compound & space group & system & theory & result & experimental value \\
\hline
ZrNbO₄ & No. 123 & +1.6% strain applied along the [001] axis & DFT-PBEsol & DOS within ~0.2 eV of E_F 0.751 states/eV per atom & - \\
BaSrRu2O6 & Fm-3m & - & rSCAN & DOS within ~0.2 eV of E_F 0.276 states/eV per atom; spin polarization P close to the Fermi level -54.68 %; largest atomic spin magnetic moment 1.419 Bohr magnetons & - \\
cubic perovskite rubidium zinc fluoride & - & (111) plane strained biaxially by +1.5%, remaining dimensions unchanged & HSE06@PBE & calculated minimum vertical band gap 6.797 eV & - \\
SnSi5C6 & P3m1 & - & DFT-PBEsol & E_f 0.00 eV/atom & - \\
cubic trivanadium silicide & - & (001)-plane biaxial strain: -1% & PW91 & calculated E_g 0.00 eV & unstrained V3Si (Pm-3n): band gap = 0 eV (a metal, no gap) \\
Cd3HgTe4 & Pm & -1.5% uniaxial strain along [010] & DFT-PBE & maximum first-shell Cd–neighbour separation r_max 2.862 Å; mean transverse normal strain 0.480 % & - \\
Sn₄Hg₂Se₃Te₃ & No. 10 & 4 GPa & DFT-PBEsol & volume 25.8 Å3/atom & - \\
Heusler AuCuZn₂ & - & +1% strain applied along the [111] axis & DFT-PBE & unit cell dimension a 6.168 Å; density 11.08 g/cm^3; average nearest-neighbor distance ⟨d_NN⟩ 2.660 Å; d_min(Au–first shell) 2.667 Å; maximum first-shell Au–neighbour separation r_max 2.683 Å & unstrained AuCuZn2 (Cu2MnAl type, Fm-3m): a = 6.112 Å \\
In₄BAsSb₄ & No. 166 & - & SCAN & DOS within ~0.2 eV of E_F 0.484 states/eV per atom & - \\
TiGeO₄ & No. 65 & - & rigid-ion Morse (force field) & bulk modulus K 253 GPa & - \\
CoNi₄Si₁₀ & No. 71 & - & DFT-PBEsol & unit cell dimension a 3.797 Å; lattice constant b 5.352 Å; unit cell dimension c 18.96 Å; density 4.952 g/cm^3; average nearest-neighbor distance ⟨d_NN⟩ 2.305 Å; d_min(Si–first shell) 2.293 Å & - \\
titanium oxyfluoride & No. 123 & - & DFT-HSE06 & calculated minimum vertical band gap 3.821 eV & - \\